Computed values

At the transition-state theory on ωB97M-V//r2SCAN+rVV10 with a CCSD(T) cluster correction level, the reaction O-SiHCl2* + NH3 → O-SiHCl(NH2)* + HCl (co-reactant's ligand exchange; following O-H* + SiHCl3 → O-SiHCl2* + HCl; the grafted Si is bonded to one O of the surface) on α-cristobalite SiO2(101) with 4.9 single silanols per nm² (1.63 nm² cell) (remark: r2SCAN+rVV10 missed its lab check on barriers; the products lie above the transition state) shows a log10 r (r in s⁻¹ per free site), from the gas phase at 1 Torr and 100 °C of 0.8, a log10 r (r in s⁻¹ per free site), from the gas phase at 1 Torr and 200 °C of 0.8, a log10 r (r in s⁻¹ per free site), from the gas phase at 1 Torr and 300 °C of 0.8, a log10 r (r in s⁻¹ per free site), from the gas phase at 1 Torr and 400 °C of 0.8, a log k (base 10, s⁻¹) referenced to the adsorbed state, T = 100 °C of 5.4 and a log k (base 10, s⁻¹) referenced to the adsorbed state, T = 200 °C of 6.8.
According to transition-state theory on rev-vdW-DF2//r2SCAN+rVV10, the etch step (*Si)2(*SiCl)SiCl + H2O(g) → (*Si)2(*SiCl)Si(OH) + HCl(g) (H2O replacing Cl) on Si(100)-(2×1), with one Cl on each dimer atom (1.18 nm² cell) (remark: r2SCAN+rVV10 missed its lab check on barriers) has a log₁₀ of the barrier-crossing rate (s⁻¹ per free site) from the gas phase at 25 °C and 1 Torr of -5.7, a log₁₀ of the barrier-crossing rate (s⁻¹ per free site) from the gas phase at 250 °C and 1 Torr of -2.5, a log₁₀ of the barrier-crossing rate (s⁻¹ per free site) from the gas phase at 600 °C and 1 Torr of -0.7, a decadic logarithm of the barrier-crossing rate constant in s⁻¹ from the adsorbed state at 25 °C of -0.4, a decadic logarithm of the barrier-crossing rate constant in s⁻¹ from the adsorbed state at 250 °C of 4.9 and a decadic logarithm of the barrier-crossing rate constant in s⁻¹ from the adsorbed state at 600 °C of 7.6.